First-principles data

PET-OMat-S (machine-learned potential) predicts that Mn2Pt3Al in P4mm has an elastic stiffness constant C11 of 123.7 GPa, an elastic stiffness constant C12 of 154.2 GPa, an elastic stiffness constant C13 of 111.2 GPa, an elastic stiffness constant C33 of 246.7 GPa and an elastic stiffness constant C44 of 63.93 GPa.
GGA-PBEsol gives Mn4SSe3 in Amm2 (remark: not the ground state) a calculated bandgap energy of 0.00 eV.
DFT-LDA predicts that VRhCoIr in Pmmm has a density of electronic states g(E) within roughly 0.2 eV on either side of the Fermi level of 0.645 states/eV per atom and an average Fermi velocity of 4.069 10⁵ m/s.
MS0 predicts that MgZrNi in P-62m has a V/N of 17.1 Å^3/atom.
GGA-PBEsol gives TlBr2I in P63/mmc an average ε_∞ of 3.990 and a mean long-wavelength refractive index of 1.998.
rVV10 predicts that C12H12N2Te2 in P-1 (at p = 8 GPa) has a min. optical phonon freq. at Γ (imag. as negative) of 62.13 cm-1.
HISS gives Mn2CrTiS6 in R3 (remark: not the ground state) a largest atomic spin magnetic moment of 4.356 μB.
GGA-PBEsol gives MnCr3Co in I4mm a V/N of 11.0 Å^3/atom.
GGA-PBEsol predicts that MnAgCuAl in F-43m (+2% (001) biaxial strain) has a calculated bandgap energy of 0.00 eV.
GGA-PBEsol predicts that Al5GaP5As in Pmm2 has a ΔE_f of -0.52 eV/atom.
PET-OMat-S (machine-learned potential) predicts that Ga3PAs2 in C2/m (C2/m order with 50% unlike pairs) has a ΔE_f of -0.01 eV/atom.
PET-MAD-S 1.6 (machine-learned potential) gives KNaCu2TeSe in P-3m1 (strained +3.6% in shear between [11-20] and [1-100]) a ΔE vs. the undeformed cell of 3.194 meV/atom and a σ_shear of 1.167 GPa.
DFT-LDA predicts that CdSr2RhO5 in Immm has a V/N of 13.6 Å^3/atom.
HSEsol gives Zr6CuAuAl4 in I4/mmm a calculated bandgap energy of 0.00 eV.
optB86b-vdW+U predicts that ScSnO in P4/nmm has a calculated bandgap energy of 0.00 eV.
DD-r2SCANH predicts that C14H16N2O6 in P-1 (at 4 GPa) has a calculated lowest direct band-gap energy E_dir of 3.028 eV.